DFT results

CoAuAs2S2 (P21)
functional: PBE
atomic volume: 17.3 Å^3/atom